- CrAlSe3 [Cmc2_1]: r2SCAN+rVV10 mean electron mass 0.78 m_e